DFT results

TaNb3Al12 (Pmmm), Ge substituting for Al (site 6 of 6), 4.17% Ge; DFT (PBE); a-axis length: 3.855 Å; unit-cell edge length b: 7.710 Å; lattice parameter c: 8.594 Å; average distance from the dopant site to its 12 nearest neighbors: 2.847 Å; relative variation of the volume per atom: -0.109 %